crystal & functional & Ir-Cl distance in the transition state (breaking bond) [Å] & Cl-Si distance in the transition state (forming bond) [Å] & magnitude of the transition state's imaginary frequency (rigid slab) [cm-1] & net Bader charge on the adsorbate in the transition state [e] & zero-point correction to the forward barrier [eV] \\
\hline
the reaction IrCl(CO)3* + Si* → Ir(CO)3* + SiCl* on Si-terminated IrSi(011) (axes b < a < c) & rev-vdW-DF2 & 3.17 & 2.20 & 20 & 0.07 & -0.01 \\